Simulation summary

* zinc-blende indium monophosphide [F$\bar{4}$3m, cubic], gold atom occupying an indium lattice site, neutral charge state, spin magnetic moment 2 μ$_{B}$: PBEsol (partly with r2SCAN force constants) + T-matrix (remark: not checked against measurements; leaves out scattering by the defect's spin or reorientation; from a small supercell, whose images affect the defect strongly; sensitive to a small gap between the defect's levels) frequency of resonant phonon scattering 1.0 THz
* alpha-quartz silicon(IV) oxide [P3$_{2}$21, trigonal], hydrogen in an interstitial position paired with a hafnium atom occupying a silicon lattice site, charge 0, spin 1/2, about C1 symmetry, nucleus: O with 2 Si at 1.61 Å, 2.53 Å from the atom with the most spin: r2SCAN on HSE06 geometries (remark: this charge is never the stable one) ¹⁷O nuclear quadrupole coupling e²Qq/h -5.24 MHz, Voronoi spin population of the atom 0.015 electrons
* hydrogenated amorphous Si network (H$_{12}$Si$_{108}$) in which 10% of the atoms are H, one CO molecule, most stable site in a single supercell, center 2.88 Å from the nearest unperturbed host atom, shortest guest–host distance d(C–Si) = 2.62 Å: rev-vdW-DF2 on r2SCAN+rVV10 geometries (remark: not checked against measurements; a learned potential made the glass; for the intact gas, which may also react with the glass) ΔE$_{sol}$ (free gas → dissolved state, negative if exothermic) 0.14 eV
* CH$_{2}$F$_{2}$/C54-TiSi$_{2}$(001), clean surface, molecular adsorbate, areal density 0.64 nm⁻²: r2SCAN+rVV10 (remark: the thin slab distorts; the surface is metastable, as it has a lower form) deformation energy of the surface 0.03 eV, distortion energy of the adsorbate, E$_{dist}$,ads 0.05 eV, interaction energy between the deformed adsorbate and the deformed surface -0.70 eV, E$_{ads}$,nl (nonlocal dispersion part of the adsorption energy) -0.16 eV, ΔE$_{ZPE}$ on adsorption 0.02 eV, largest harmonic wavenumber of the adsorbed species 3147 1/cm
* a-InGaZnO$_{4}$ model prepared by cooling at 3 K/ps, In atom (bonded to 5 O at 2.04 to 2.27 Å), melt-quench model no. 1, without defects: r2SCAN with semicore states (remark: such values missed their lab check, which had only other elements; a learned potential made the glass) ¹¹⁵In quadrupolar coupling constant C_Q 209 MHz
* polar Pca2₁ HfO$_{2}$ with cation-site fractions of 3.12% In and 3.12% Nb, zero pressure, one Hf$_{30}$InNbO$_{64}$ SQS: r2SCAN+rVV10 mean Z* of In 3.69 e, mean Z* of Hf 5.21 e, mean Z* of Nb 6.16 e, mean Z* of O -2.60 e
* the gas-phase ion-pair formation e⁻ + SeHMe → SeMe⁺ + H⁻ + e⁻: CCSD(T)//ωB97X-D3(BJ) (remark: not checked against measurements) thermochemical threshold at 0 K 11.32 eV
* amorphous 1:4:1 indium-gallium-zinc oxide, Zn atom (bonded to 4 O at 1.90 to 1.98 Å), melt-quench model no. 2, without defects: HSE06 on r2SCAN geometries (remark: such values missed their lab check; a learned potential made the glass) C_Q(⁶⁷Zn) 14.7 MHz
* 4H-SiC (space group P6₃mc) in which As replaces 2.08% of the C atoms (1.0×10²¹ cm⁻³), ordered neutral h-site dopants, 4 Si neighbors, undoped-host lattice (r2SCAN), site sym. 3m, w/o SOC: r2SCAN meta-GGA (remark: not checked against measurements; another form is close in energy, and other methods may prefer it; the Fermi level is uncertain) Fermi energy measured from the bottom of the conduction band 0.309 eV
* Gd-doped rocksalt GaN with 4.17% of the cation sites substituted, zero pressure, one Ga$_{46}$Gd$_{2}$N$_{48}$ SQS: DFT-LDA (remark: the same calculation in r2SCAN+rVV10 missed its lab check) ΔE vs. wurtzite (B4) 811.1 meV per formula unit
* amorphous In-Ga-Zn oxide (In:Ga:Zn = 4:1:1), O atom (neighbours In at 2.06 Å (which has 5 O), In at 2.09 Å (5 O), In at 2.11 Å (5 O)), defect-free, quenched sample 1, 1 eV broadening, energy scale calibrated to ZnO's measured peak: r2SCAN with a full core hole (remark: not checked against measurements; a learned potential made the glass) cross section at the 1st of 2 maxima in the O K-edge NEXAFS spectrum 0.80 Mb, oxygen K-edge photoabsorption cross section at peak 2 of 2 0.72 Mb
* cyclo[CH$_{2}$CH$_{2}$CH$_{2}$CH$_{2}$CH$_{2}$]* on Mo(111): optB88-vdW//rev-vdW-DF2 (remark: the same calculation in rev-vdW-DF2 missed its lab check on binding energies) ΔG of adsorption at 200 °C and a pressure of 10 Pa, harmonic adsorbate model 0.49 eV, ΔG of adsorption at 300 °C and a pressure of 10 Pa, harmonic adsorbate model 0.72 eV, ΔG of adsorption at 400 °C and a pressure of 10 Pa, harmonic adsorbate model 0.94 eV
* β′-AgZn [Pm$\bar{3}$m, cubic]: r2SCAN meta-GGA (remark: not checked against measurements) ballistic-limit conductance per cross-sectional area, current crossing the (001) plane 0.921 ×10¹⁵ S/m², ballistic-limit conductance per cross-sectional area, current crossing the (110) plane 0.899 ×10¹⁵ S/m², ballistic-limit conductance per cross-sectional area, current crossing the (111) plane 0.953 ×10¹⁵ S/m², orientation-averaged ballistic conductance per unit area 0.921 ×10¹⁵ S/m²
* the Si adatom on Si-terminated CsCl-type RuSi(210), ideal cut, lowest-energy termination: RPBE + transition-state theory with r2SCAN vibrations (remark: the same calculation in r2SCAN missed its lab check on pure metals' adatoms; this ideal face wouldn't be stable in equilibrium) base-10 logarithm of the defect diffusion coefficient (cm²/s) parallel to [001] at 300 °C -9.0
* amorphous 1:3:6 indium-gallium-zinc oxide, Zn atom (neighbours O at 1.90, 1.93, 1.99 and 2.06 Å; nearest metal Ga at 2.71 Å; 4.25 Å from the defect) at an O vacancy (charge +1; the missing O was bonded to 2 Ga and 2 Zn; nearest metals Ga at 1.9 Å, Zn at 2.4 Å, Zn at 2.4 Å, Ga at 2.7 Å and Ga at 3.5 Å): LAK on r2SCAN geometries (remark: not checked against measurements; a learned potential made the glass; the isotropic part lacks core polarization; this form is never the stable one in HSE06) zinc-67 isotropic hyperfine constant 5.5 MHz, smallest-magnitude principal component of the zinc-67 hyperfine interaction 4.8 MHz, intermediate-magnitude principal value of the ⁶⁷Zn hyperfine tensor 5.1 MHz, zinc-67 principal hyperfine parameter A of largest magnitude 6.5 MHz
* Si$_{36}$N$_{22}$C$_{28}$H$_{54}$ model of a-SiCN:H at 39 at% H, reaction Si-CH3 + H2 → Si-H + CH4 of one molecule with one Si-CH3 bond, at one 1.87 Å bond picked as typical, with the attacked Si bonded to 1 H and 3 C, and the leaving C to 3 H and 1 Si at angles of 105°, 113° and 114° to the bond, before the molecule comes: r2SCAN+rVV10 (remark: the glass is a bond-switching model) QTAIM charge of the attacked Si center 2.74 e, leaving C Bader charge -0.72 e
* reaction CHCHCHCHCHCHCCH* + O* → CHCHCHCHCHCHCC* + OH* on the Cu(111) surface: optB88-vdW//rev-vdW-DF2 (remark: the same calculation in rev-vdW-DF2 missed its lab check; close to its periodic image, so may depend on the cell's size) barrier height from the separately adsorbed reactants 0.67 eV
* third intermediate in the aqueous cleavage of the Si-N bond of Si(OH)2-NH in the ring Si(OH)2NH(SiH2NH)3 (a cluster model of silicon nitride) by F⁻, 3 further explicit waters, etchant at 1 mol/L, associative path; at this point: adduct: ωB97M-V/SMD//B3LYP-D4 Si(central)–N(leaving) Wiberg index 0.39, intrinsic atomic orbital partial charge on the central silicon atom 1.84 e, leaving N atom charge (IAO) -0.94 e, Si–F Wiberg index for the newly created bond 0.48
* amorphous Ga2O3, Ga atom (neighbours O at 1.87, 1.88, 2.09 and 2.10 Å; H at 1.62 Å; nearest metal Ga at 3.03 Å; 1.62 Å from the defect) at an O vacancy holding two H (charge 0; as two H on metals; the missing O was bonded to 3 Ga; nearest metals Ga at 1.8 Å, Ga at 1.8 Å, Ga at 2.5 Å, Ga at 3.1 Å and Ga at 3.5 Å): LAK on r2SCAN geometries (remark: such values missed their lab check; a learned potential made the glass; the sign means little, as η is near 1) nuclear quadrupole coupling constant C_Q of ⁷¹Ga 16.2 MHz, quadrupolar asymmetry 0.93
* gas-phase reaction SnMe3(OSiMe3) → SnMe3 + OSiMe3: a collision-limit estimate on r2SCAN-D4//PBE0-D3(BJ) (remark: not checked against measurements) log10 of the upper limit to the high-pressure-limit rate constant (s⁻¹) at 200 °C -24.7, log10 of the upper limit to the high-pressure-limit rate constant (s⁻¹) at 300 °C -17.0, log10 of the upper limit to the high-pressure-limit rate constant (s⁻¹) at 400 °C -11.6
* (NH$_{2}$ + H)/Si(100)-(2×1) (one pair per dimer, all NH$_{2}$ on one side of the row), O atom (in CO; bonded to C; accepting an H bond from N) of reacted CO (turned into CH2NO (with NH2 from the slab, on Si)), adsorbate coverage of 0.85 per nm²: r2SCAN ΔSCF on r2SCAN+rVV10 geometries (remark: other products may be lower; less sure, as electrons probably drifted into a level that the hole pulls down) O 1s binding energy (referenced to the vacuum level of the adsorbate-free surface, calibrated to one measured line) 534.96 eV
* a Si vacancy near the interface of SiO2 on 4H-SiC(11-20), 5.3 Å into the 4H-SiC from interface 2, at a site bonded to 4 C: TASK (remark: one site in one model; the same calculation in HSE06 missed its lab check) effective correlation energy U_eff at charge state -2 0.57 eV, effective correlation energy U_eff at charge state -3 0.46 eV
* wurtzite GaN with Y on 33.3% of the cation sites, (0001) film at -2% biaxial strain, one quasi-random Ga32Y16N48 cell: r2SCAN+rVV10 volumetric mass density 5.758 g/cm^3, effective polar phonon frequency perpendicular to c 490 1/cm, effective frequency of polar phonons polarised along c 434 1/cm
* wurtzite Al$_{0.67}$Sc$_{0.33}$N doped with Si (18.8% of cation sites), charge-compensated by cation vacancies (6.25% of cation sites), zero pressure, one Al$_{20}$Sc$_{16}$Si$_{9}$N$_{48}$ SQS: r2SCAN+rVV10 volumetric mass density 3.363 g/cm^3, effective polar phonon frequency perpendicular to c 604 1/cm, effective frequency of polar phonons polarised along c 449 1/cm
* H$_{2}$SO$_{4}$-facilitated water attack on cluster-modeled SiO$_{2}$ (Si(OH)$_{2}$F-OSiH$_{3}$) with Si-O bond rupture in an aqueous medium, 3 additional explicit water molecules, 1 M preassociated etchant, associative pathway: ωB97M-V/SMD//B3LYP-D4 (remark: this method missed its lab check) Gibbs free energy of association of the separated reactants into the reactant complex at 25 °C 20.6 kJ/mol, G(TS1) − G(separated reactants) for Si–O formation at 25 °C 51.7 kJ/mol, ΔG(INT1, adduct) at 25 °C relative to separated reactants 40.9 kJ/mol, Gibbs energy ΔG of transition state 2 (transfer of hydrogen) relative to the infinitely separated reactants at 25 °C 62.1 kJ/mol, G(INT2, adduct) − G(separated reactants) at 25 °C 61.1 kJ/mol, Gibbs energy ΔG at 25 °C of the third intermediate (an adduct) referenced to infinitely separated reactants 60.7 kJ/mol
* monoclinic HfO2 [P21/c], F on O's site next to a vacancy of O, on the O site with 4 Hf neighbours at a mean 2.20 Å and the O site with 3 Hf neighbours at a mean 2.08 Å, net spin 1 μB at charge +2 and 0 μB at charge +1, in a metastable form at charge +2: DD-r2SCAN (remark: the pair isn't bound at some charges; the host also self-traps holes; such values missed their lab check) FWHM at 0 K of the luminescence from hole capture by a centre of charge +1 0.49 eV
* β-Si$_{3}$N$_{4}$(0001) (NH$_{2}$: 6.0 nm⁻², NH: 6.0 nm⁻²), gain peak (mostly the scissor of NH2 bonded to Mo) in the infrared difference spectrum (after less before, reacting groups only, field normal to the surface, 20 cm-1 line width) of the step N-MoCl4* + NH3 → N-MoCl3(NH2)* + HCl (earlier: MoCl5 binds at N-H and loses Cl as HCl; one surface proton had also moved), 1.5 nm² per periodic cell: r2SCAN+rVV10 (remark: not checked against measurements; the product may have lower forms) infrared intensity per cell of a single line as high as the gain peak 19 km/mol
* Al (aluminium) [Fm$\bar{3}$m, cubic], surface step with line direction [010] on the (100) plane, non-reconstructed (501) vicinal slab, 1 ML step height, 10.0 Å terrace width: DFT (PBEsol) (remark: rough, as it depends on the slab's thickness; such dipoles came out smaller than the few measured ones) step dipole moment per repeat unit (positive when it reduces the work function) 0.070 D
* Rh(111) with adsorbed CHC: rev-vdW-DF2 shortest C–Rh bond length between adsorbate and surface 1.94 angstrom, r(C–C) within the adsorbate 1.40 angstrom, d_C–H of the adsorbed species 1.09 angstrom
* fluorosilicate glass (SiOF) with 7% F (modelled as Si36F8O68), one Cl2 molecule, at one cell's bottleneck, in a ring of 12 Si and 12 O atoms, centred 2.47 Å from the nearest atom of the undisturbed glass, closest contact Cl to F 2.77 Å, at the transition state: r2SCAN+rVV10 (remark: the glass is a bond-switching model) net charge of the molecule from Bader analysis 0.03 e, bond distance within the molecule 1.967 angstrom, largest single-atom displacement of the glass network 0.58 angstrom, deformation energy of the glass 0.39 eV
* aqueous reaction Si(NH$_{2}$)$_{2}$(OH)-NH$_{2}$ + F⁻ (Si–N cleavage, SiN_x cluster model), extra explicit waters: 3, etchant: 1 M, mechanism: associative: PBE0-D3(BJ)/SMD//B3LYP-D4 (remark: this method missed its lab check) ΔG(separated reactants → product complex) at 25 °C -6.4 kJ/mol
* bulk InP (F-43m) in which 3.7% of the indium sites are occupied by magnesium (impurity density 7.3×10²⁰ cm⁻³), neutral dopant repeated periodically, cell clamped at the dopant-free r2SCAN+rVV10 lattice, SO coupling ignored: LAK on r2SCAN geometries (remark: the same calculation in HSE06 missed its lab check) blue shift of the absorption edge 0.377 eV, hole conductivity effective mass 0.580 m₀, unscreened Drude plasma energy 1.31 eV